Calculated properties

Task: estimate the PBEsol result for nitrogen incorporated on the oxygen sublattice (N_O) (4-fold site) in TaGaSr2O6 [I4/m] (substitution level 1/18).
Answer: total spin moment m_s of the cell 1 μB and largest single-site spin moment (m_max) 0.507 μB

Task: estimate the HSE06 result for a neutral mercury antisite on the selenium site (Hg_Se) in HgCdSeTe [P3m1] (periodic cell with 36 atoms).
Answer: total spin moment m_s of the cell 0.000 μB and largest single-site spin moment (m_max) 0.000 μB

Q: What does PBE give for indium incorporated on the zinc sublattice (In_Zn) in ZnMg3O4 [Pm-3m] (substitution level 1/4) (remark: doubtful)?
A: The total spin moment m_s of the cell is 0.341 μB and the largest single-site spin moment (m_max) is 0.071 μB.

Task: estimate the PBE+D3(BJ) result for tin incorporated on the bismuth sublattice (Sn_Bi) (site 3 of 5) in Bi5SbSe6 [P3m1] (substitution level 1/15) (remark: doubtful).
Answer: total spin moment m_s of the cell 0.483 μB and largest single-site spin moment (m_max) 0.033 μB

Task: estimate the PBEsol result for Bi substituting for Te in Cd2SeTe [P3m1] (1 in 9) (remark: doubtful).
Answer: total spin moment m_s of the cell 0.484 μB and largest single-site spin moment (m_max) 0.080 μB

Task: estimate the r²SCAN result for niobium incorporated on the titanium sublattice (Nb_Ti) in pyrochlore Ti2La2O7 (substitution level 1/8) (remark: doubtful).
Answer: total spin moment m_s of the cell 0.991 μB

Task: estimate the LDA result for In substituting for Mg (site 1 of 2) in MgS [P63mc] (1 in 16) (remark: doubtful: the moment doesn't fit the electron count, so bands are partly filled on this k-mesh).
Answer: total spin moment m_s of the cell 0.557 μB and largest single-site spin moment (m_max) 0.143 μB

Task: estimate the MS2 result for manganese incorporated on the silicon sublattice (Mn_Si) in Ge5Si [P63mc] (substitution level 1/6) (remark: doubtful: the moment doesn't fit the electron count, so bands are partly filled on this k-mesh).
Answer: total spin moment m_s of the cell 3.249 μB and largest single-site spin moment (m_max) 3.460 μB